{"formula": "Ag2SeI6", "sg": "C2/m", "xc": "r²SCAN+rVV10", "ΔHf [eV per atom]": -0.05}